formula & symmetry & system & functional & remark & result \\
\hline
baddeleyite (zirconium dioxide) & - & $\mathrm{La_{Zr}}$-$\mathrm{N_{O}}$ associate, charge +1, spin 1/2, on the O site with 3 Zr at a mean 2.09 Å, about C1 symmetry, nucleus: O with 3 Zr at 2.08 to 2.17 Å, 2.62 Å from the atom with the most spin & PBEsol on HSE06 geometries & - & isotropic ¹⁷O hyperfine coupling a -3.95 MHz; axial ¹⁷O hyperfine coupling b (A∥ = a + 2b) -6.23 MHz; quadrupole coupling eQVzz/h of ¹⁷O 0.50 MHz; net spin on the atom (in its Voronoi cell) 0.042 electrons \\
quartz (silicon dioxide) & No. 154 & $\mathrm{Ge_{Si}}$-$\mathrm{Sn_{Si}}$ associate, charge -1, spin 1/2, about C1 symmetry, nucleus: O with 1 Ge at 1.71 Å and 1 Sn at 2.08 Å, 2.08 Å from the atom with the most spin & hybrid DFT (HSE06) & a lower, rearranged state exists & isotropic ¹⁷O hyperfine coupling a -118 MHz; axial ¹⁷O hyperfine coupling b (A∥ = a + 2b) -39.5 MHz; net spin on the atom (in its Voronoi cell) 0.234 electrons; net s spin on the atom (in its PAW sphere) 0.014 electrons; net p spin on the atom (in its PAW sphere) 0.193 electrons \\